{"formula": "LaNiAl", "sg": "Pnma", "xc": "DFT (r2SCAN)", "ħω_p [eV]": 2.07, "root mean square (RMS) electron velocity on the Fermi surface [×10⁵ m/s]": 3.29, "ρ·λ [×10⁻¹⁶ Ω m²]": 42.5, "plasma frequency along the direction where it is lowest [eV]": 1.59, "max. plasma freq. [eV]": 2.44, "resistivity–mean free path product along the best axis [×10⁻¹⁶ Ω m²]": 33.2}
{"formula": "lithium cobalt fluoride Li4CoF6", "sg": "Cmcm", "xc": "r2SCAN+U", "density of states effective mass for electrons [mₑ]": 14, "effective density of states at the conduction band edge at 300 K [cm^-3]": 1.3e+21, "spacing of the two lowest conduction bands in the spin channel of the CBM [eV]": 0.00, "E_CBM(opposite spin) − E_CBM [eV]": 1.55, "mh* [mₑ]": 14, "mdh* [mₑ]": 15}
{"formula": "BaSrZrSnO6", "sg": "F-43m", "xc": "hybrid DFT (HSE06)", "calculated band-gap energy [eV]": 6.02}
{"formula": "bismuth selenide Bi10Se3", "sg": "R-3m", "xc": "r2SCAN+rVV10", "ħω_p [eV]": 1.20, "root mean square (RMS) electron velocity on the Fermi surface [×10⁵ m/s]": 5.21, "ρ·λ [×10⁻¹⁶ Ω m²]": 194, "plasma frequency along the direction where it is lowest [eV]": 1.02, "max. plasma freq. [eV]": 1.28, "resistivity–mean free path product along the best axis [×10⁻¹⁶ Ω m²]": 176}